Calculated properties

With r2SCAN+SOC, we obtain for Ir substituting for Rh in Nb6MnRh (Pm-3) (1 in 4) a substitution energy E$_{sub}$ of -0.78 eV.
With r²SCAN, we obtain for a Ru atom occupying a Co lattice site (RuCo) (site 1 of 4) in Co4 Si5 (P2$_{1}$/m) (1 in 16) a substitution energy E$_{sub}$ of 0.17 eV.
Calculations on an O atom occupying a P lattice site (OP) in Ba2 Mg1 P2 (Ibam) (1 in 12) with HSE06 yield a substitution energy E$_{sub}$ of -0.78 eV.
With r²SCAN, we obtain for Cu substituting for Au (site 1 of 2) in YAu3 (Pmmn) (1 in 24) a substitution energy E$_{sub}$ of 0.78 eV.
With r²SCAN, we obtain for N substituting for S in Ti5S4 (I4/m) (1 in 12) a substitution energy E$_{sub}$ of 1.06 eV.
With BEEF-vdW, we obtain for a Bi atom occupying a Sb lattice site (BiSb) in Au1 In1 Ni2 Sb1 (P3m1) (1 in 6) a substitution energy E$_{sub}$ of 0.71 eV.
With PBEsol, we obtain for a Cr atom occupying an Ir lattice site (CrIr) in Ir1 O2 (P4$_{2}$/mnm) (1 in 8) (remark: doubtful) a substitution energy E$_{sub}$ of -3.33 eV.
With MACE-MPA-0 (machine-learned potential), we obtain for a W atom occupying a Sc lattice site (W$_{\mathrm{Sc}}$) in Fe4 Sc1 V1 (F$\bar{4}$3m) (1 in 4) a substitution energy E$_{sub}$ of 1.34 eV.
Calculations on Ru substituting for Ge in GeS2 (P42/nmc) (1 in 8) with SevenNet-0+D3(BJ) (machine-learned potential) yield a substitution energy E$_{sub}$ of 0.93 eV.
With vdW-DF2, we obtain for a Sb atom occupying a S lattice site (SbS) in As1 Cu1 Li2 S4 (I$\bar{4}$2m) (1 in 20) (remark: doubtful: it includes the strain energy of another functional's geometry) a substitution energy E$_{sub}$ of 2.13 eV.
Calculations on a Sn atom occupying a Ga lattice site (SnGa) (site 1 of 4) in ordered GaP$_{0.25}$Sb$_{0.75}$ (R3m) (1 in 16) with PBEsol yield a substitution energy E$_{sub}$ of 0.87 eV.
With HSE06, we obtain for a Sb atom occupying a Ge lattice site (SbGe) (8-fold site) in Ca5 Ge3 (I4/mcm) (1 in 12) a substitution energy E$_{sub}$ of -1.55 eV.
Calculations on Pb substituting for As in LaRhAsO (P4/nmm) (1 in 8) with mBEEF (remark: doubtful: it includes the strain energy of another functional's geometry) yield a substitution energy E$_{sub}$ of 1.18 eV.
Calculations on a Pd atom occupying a Ni lattice site (PdNi) (site 3 of 3) in Ni3 O6 Pt1 (R3) (1 in 12) with r2SCAN+rVV10 yield a substitution energy E$_{sub}$ of 1.88 eV.
With PET-OMat-S (machine-learned potential), we obtain for a Si atom occupying a Ga lattice site (SiGa) (site 1 of 4) in As5 Ga4 In2 Sb1 (Pm) (1 in 8) a substitution energy E$_{sub}$ of 1.06 eV.
With N12, we obtain for In substituting for Sn (5-fold site) in SrRh2Sn2 (Cmme) (1 in 12) (remark: doubtful: it includes the strain energy of another functional's geometry) a substitution energy E$_{sub}$ of 0.70 eV.